Computed values

LAK on r²SCAN geometries run on InGaZnO4 in the amorphous state, H atom (neighbours Zn at 1.66 Å (which has 3 O), In at 2.03 Å (5 O); nearest O at 2.49 and 2.69 Å) at an O vacancy holding one H (charge -1; as H on metal; the missing O was bonded to 2 In and 2 Zn; nearest metals Zn at 1.6 Å, Zn at 2.2 Å, In at 2.3 Å, In at 2.6 Å and Zn at 3.1 Å) (remark: such values missed their lab check, which had only other elements; a learned potential made the glass; it may ionize in a larger cell; metals trap two of the electrons, and in HSE06 such forms are almost never as stable as charge +1; includes a lasting rearrangement of the glass) finished: quadrupole coupling C_Q of ²H = 0.047 MHz, field-gradient asymmetry η = 0.69
r²SCAN run on a-InGaZnO (In:Ga:Zn = 3:1:1), H atom (neighbours In at 1.82 Å (which has 4 O), In at 1.99 Å (4 O); nearest O at 2.48 and 2.71 Å) at an O vacancy holding one H (charge +1; as H on metal; the missing O was bonded to 3 In; nearest metals In at 2.1 Å, In at 2.1 Å, In at 2.1 Å, Ga at 3.5 Å and In at 3.8 Å) (remark: such values missed their lab check, which had only other elements; a learned potential made the glass) finished: quadrupole coupling C_Q of ²H = 0.065 MHz, field-gradient asymmetry η = 0.13
r²SCAN run on a-InGaZnO (In:Ga:Zn = 2:2:1), H atom (of a hydroxyl; nearest O at 0.988 and 1.80 Å; its O has Zn at 2.08 Å (which has 4 O), Zn at 2.08 Å (5 O), In at 2.18 Å (5 O)) at interstitial H (charge +1; as a hydroxyl; nearest metals Zn at 2.5 Å, Zn at 2.6 Å, Ga at 2.7 Å, In at 2.7 Å and In at 2.9 Å) (remark: such values missed their lab check, which had only other elements; a learned potential made the glass) finished: quadrupole coupling C_Q of ²H = 0.227 MHz, field-gradient asymmetry η = 0.04
LAK on r²SCAN geometries run on amorphous In-Ga-Zn oxide (In:Ga:Zn = 1:1:2), H atom (of a hydroxyl; nearest O at 0.966 and 2.76 Å; its O has Ga at 1.89 Å (which has 4 O), Zn at 2.16 Å (3 O), In at 2.50 Å (6 O)) at interstitial H (charge -1; as a hydroxyl; nearest metals Ga at 2.5 Å, Zn at 2.8 Å, In at 2.9 Å, Ga at 3.0 Å and Zn at 3.3 Å) (remark: such values missed their lab check, which had only other elements; a learned potential made the glass; metals trap two of the electrons, and in HSE06 such forms are almost never as stable as charge +1; includes a lasting rearrangement of the glass) finished: quadrupole coupling C_Q of ²H = 0.301 MHz, field-gradient asymmetry η = 0.05
r²SCAN run on amorphous indium gallium oxide with an atomic In:Ga ratio of 3:1, H atom (neighbours Ga at 1.53 Å (which has 3 O); nearest O at 2.42 and 2.52 Å) at an O vacancy holding two H (charge 0; as two H on metals; the missing O was bonded to 1 In and 2 Ga; nearest metals Ga at 1.8 Å, In at 2.2 Å, Ga at 2.5 Å, Ga at 2.9 Å and Ga at 3.5 Å) (remark: such values missed their lab check, which had only other elements; a learned potential made the glass) finished: quadrupole coupling C_Q of ²H = 0.079 MHz, field-gradient asymmetry η = 0.06
r²SCAN run on a-InGaZnO (In:Ga:Zn = 5:1:3), H atom (neighbours Ga at 1.66 Å (which has 4 O), In at 2.39 Å (3 O), In at 2.44 Å (5 O); nearest O at 2.61 and 2.71 Å) at an O vacancy holding two H (charge 0; as two H on metals; the missing O was bonded to 3 In and 1 Ga; nearest metals Ga at 1.9 Å, In at 2.3 Å, In at 2.3 Å, In at 2.4 Å and In at 3.5 Å) (remark: such values missed their lab check, which had only other elements; a learned potential made the glass) finished: quadrupole coupling C_Q of ²H = 0.057 MHz, field-gradient asymmetry η = 0.09
HSE06 on r²SCAN geometries run on amorphous indium zinc oxide with an atomic In:Zn ratio of 1:5, H atom (neighbours In at 1.80 Å (which has 4 O), In at 1.90 Å (5 O); nearest O at 2.52 and 2.71 Å) at an O vacancy holding two H (charge 0; as two H on metals; the missing O was bonded to 3 In; nearest metals In at 2.0 Å, In at 2.3 Å, In at 2.8 Å, Zn at 3.5 Å and Zn at 3.6 Å) (remark: such values missed their lab check, which had only other elements; a learned potential made the glass) finished: quadrupole coupling C_Q of ²H = 0.088 MHz, field-gradient asymmetry η = 0.06
HSE06 on r²SCAN geometries run on a-InGaZnO (In:Ga:Zn = 4:1:1), H atom (neighbours In at 1.85 Å (which has 4 O), In at 2.09 Å (5 O); nearest O at 2.79 and 2.82 Å) at interstitial H (charge -1; as H on metal; nearest metals In at 1.9 Å, In at 2.1 Å, In at 2.9 Å, In at 3.0 Å and Zn at 3.4 Å) (remark: such values missed their lab check, which had only other elements; a learned potential made the glass; usually not the lowest form at this charge) finished: quadrupole coupling C_Q of ²H = 0.061 MHz, field-gradient asymmetry η = 0.11
HSE06 on r²SCAN geometries run on amorphous In-Ga-Zn oxide (In:Ga:Zn = 4:2:3), H atom (neighbours Zn at 1.66 Å (which has 4 O), In at 2.01 Å (4 O); nearest O at 2.61 and 2.62 Å) at interstitial H (charge -1; as H on metal; nearest metals Zn at 1.7 Å, In at 2.0 Å, Zn at 2.4 Å, Ga at 3.2 Å and In at 3.2 Å) (remark: such values missed their lab check, which had only other elements; a learned potential made the glass; usually not the lowest form at this charge) finished: quadrupole coupling C_Q of ²H = 0.061 MHz, field-gradient asymmetry η = 0.12